{"formula": "polar orthorhombic Hf0.5Zr0.5O2 (space group Pca2_1) with 6.25% of the cations replaced by La and 6.25% by Ta", "case": "(001) film at -2% biaxial strain, one quasi-random Hf14Zr14La2Ta2O64 cell, uniform polarization reversal through the tetragonal structure", "xc": "HSE06 on r²SCAN+rVV10 geometries", "theoretical band gap (at the transition state) [eV]": 5.39}
{"formula": "SiO2 layer on the 4H-SiC(11-20) surface", "case": "C atom (bonded to 4 Si at 1.85 to 1.91 Å; 3.1 Å from the defect's centre; 6.8 Å into the 4H-SiC from the other interface) at Si on C's site (charge +1; spin moment 1 μB; 6.9 Å into the 4H-SiC from the interface) in a stack", "xc": "HSE06 ΔSCF", "remark": "atoms' shifts narrowly missed their lab check; one small model of the interface; the mean of any spin-split line", "core-level C 1s binding-energy shift (relative to the same atom without the defect) [eV]": 0.55}
{"formula": "reaction Co(iPr-amd)2* → Co(CH3CH(CH3)NC(CH3)NC(CH3)CH3)(iPr-amd)* + H* on Co/Si-terminated CoSi(100) precovered with 2.6 CH3 per nm²", "case": "1.56 nm² cell, iPr-amd: N,N'-diisopropylacetamidinate", "xc": "harmonic transition-state theory on rev-vdW-DF2", "remark": "this method missed its lab check on clean surfaces' barriers; the barrier may be far too high, as the path may not begin at the reactant's lowest pose; may be too fast, as any rise to the separated fragments isn't counted", "log10 of the reaction probability per collision from the gas (300 °C, if the layer doesn't block it)": 0.0}
{"formula": "bare β-Ga2O3(010)", "case": "ordered monolayer of the sulfonic acid C6H6O3S (R-SO3H → RSO3* + H*, R = phenyl, H* on a surface anion), 1.46 molecules per nm², 1 per cell", "xc": "rev-vdW-DF2", "remark": "this kind of calculation missed its lab check; such changes were mostly too negative", "change in work function on coating (the step in the vacuum level, with no band bending) [eV]": -0.75}
{"formula": "4H-SiC", "sg": "P63mc", "case": "Al on Si's site next to a vacancy of Si, on the hexagonal site of Si and the quasi-cubic site of Si, net spin 1 μB at charge 0 and 2 μB at charge -1, in a metastable form at charge 0", "xc": "HISS", "remark": "the same atoms are lower as another defect; may be a broken-symmetry spin state; the spin is unsure; the pair isn't bound at some charges; this method missed its lab check", "transition level above valence band (0/-1) [eV]": 0.72, "transition level below conduction band (0/-1) [eV]": 2.97}
{"formula": "polar orthorhombic Hf0.5Zr0.5O2 (space group Pca2_1) with 6.25% of the cations replaced by Y and 3.12% by W", "case": "stress-free, one quasi-random Zr15Hf14Y2WO64 cell, uniform polarization reversal with oxygen crossing the cation planes, through Pbcm", "xc": "r²SCAN+rVV10", "mean travel of the anions relative to the cations [Å]": 0.701, "effective charge of an anion over its travel [e]": -2.03}
{"formula": "GaP (F-43m) with a substitutional beryllium concentration of 1.5×10²¹ cm⁻³ (6.25% of the gallium sublattice)", "case": "periodic array of neutral dopants, at the undoped r2SCAN lattice, no spin-orbit coupling", "xc": "TASK on r²SCAN geometries", "remark": "the same calculation in HSE06 missed its lab check", "theoretical change in the band gap (undoped host with as many holes in jellium) [eV]": 0.047, "optical effective mass (undoped host with as many holes in jellium) [m_e]": 0.465, "unscreened plasma energy (undoped host with as many holes in jellium) [eV]": 2.14}
{"formula": "Hf atom dissolved interstitially in amorphous TaC", "case": "relaxed from the largest voids, mean over sites", "xc": "PBEsol on r²SCAN geometries", "remark": "the same calculation in r2SCAN missed its lab check; a learned potential made the glass; the glass settled further at some sites; single hops understate the barrier to diffusion", "barrier of the easiest single hop [eV]": 2.07, "solution energy at the easiest hop's saddle (against bulk Hf) [eV]": -0.28}